Simulation summary

r2SCAN meta-GGA gives YAuRu2O6 (P2_1/c) a D_calc of 7.91 g/cc, a signed distance to the hull of all other phases (positive above) of 99 meV per atom, a crystal binding energy relative to isolated atoms of 5.36 eV/atom and a N(E_F) of 0.17 per eV per atom. r2SCAN meta-GGA predicts that BaCu3SbO5 (P2/c) has a D_calc of 6.05 g/cc, a signed distance to the hull of all other phases (positive above) of 37 meV per atom, a crystal binding energy relative to isolated atoms of 4.48 eV/atom and a N(E_F) of 0.08 per eV per atom. r2SCAN meta-GGA predicts that Sr2Y2CP2 (P4mm) has a D_calc of 3.52 g/cc, a signed distance to the hull of all other phases (positive above) of 29 meV per atom, a crystal binding energy relative to isolated atoms of 4.85 eV/atom and a N(E_F) of 0.15 per eV per atom. r2SCAN meta-GGA gives Na2PtZrO5 (Pnma) a D_calc of 6.31 g/cc and a crystal binding energy relative to isolated atoms of 5.08 eV/atom. r²SCAN+rVV10 gives La2PdAg2Bi4 (Amm2) a D_calc of 10.04 g/cc, a signed distance to the hull of all other phases (positive above) of 39 meV per atom, a crystal binding energy relative to isolated atoms of 3.91 eV/atom and a N(E_F) of 0.42 per eV per atom. r²SCAN+rVV10 gives B3P2S (R-3m) a D_calc of 2.81 g/cc, a crystal binding energy relative to isolated atoms of 5.26 eV/atom and a N(E_F) of 0.087 per eV per atom. r2SCAN meta-GGA gives BaGdO (P4/nmm) a D_calc of 4.94 g/cc, a crystal binding energy relative to isolated atoms of 4.97 eV/atom and a N(E_F) of 0.48 per eV per atom. r2SCAN meta-GGA gives Sr2Ca3O5 (R-3m) a D_calc of 4.17 g/cc, a signed distance to the hull of all other phases (positive above) of 49 meV per atom and a crystal binding energy relative to isolated atoms of 5.48 eV/atom. r2SCAN meta-GGA predicts that BaZnO (I4/mmm) has a D_calc of 6.33 g/cc, a signed distance to the hull of all other phases (positive above) of 69 meV per atom, a crystal binding energy relative to isolated atoms of 3.92 eV/atom and a N(E_F) of 0.10 per eV per atom. r2SCAN meta-GGA predicts that Hf5Nb3 (Pmma) has a D_calc of 11.71 g/cc, a signed distance to the hull of all other phases (positive above) of 36 meV per atom, a crystal binding energy relative to isolated atoms of 6.35 eV/atom and a N(E_F) of 0.95 per eV per atom. r2SCAN meta-GGA predicts that hexagonal Mn3Ga has a D_calc of 6.70 g/cc, a signed distance to the hull of all other phases (positive above) of 19 meV per atom, a crystal binding energy relative to isolated atoms of 3.28 eV/atom and a N(E_F) of 0.59 per eV per atom. Measurements on Mn3Ga (tetragonal, I4/mmm) find a density of 7184 kg/m³, or 7.184 g/cm³ (300 K, from X-ray cell). r²SCAN+rVV10 predicts that Sc5Sb3Te12 (P2/m) (no spin) has a D_calc of 5.51 g/cc and a crystal binding energy relative to isolated atoms of 3.87 eV/atom. r2SCAN meta-GGA gives Li3PdTe2 (Immm) a D_calc of 4.70 g/cc, a signed distance to the hull of all other phases (positive above) of 192 meV per atom, a crystal binding energy relative to isolated atoms of 3.02 eV/atom and a N(E_F) of 0.28 per eV per atom. r²SCAN+rVV10 predicts that Cu3As2 (C2/m) has a D_calc of 7.04 g/cc, a crystal binding energy relative to isolated atoms of 3.66 eV/atom and a N(E_F) of 0.255 per eV per atom. r2SCAN meta-GGA predicts that W3Ge2 (P6_3/mmc) has a D_calc of 14.70 g/cc, a signed distance to the hull of all other phases (positive above) of 299 meV per atom, a crystal binding energy relative to isolated atoms of 6.03 eV/atom and a N(E_F) of 0.36 per eV per atom. r2SCAN meta-GGA gives Ba2LaTaO6 (C2/m) a D_calc of 7.08 g/cc, a signed distance to the hull of all other phases (positive above) of -31 meV per atom and a crystal binding energy relative to isolated atoms of 6.68 eV/atom.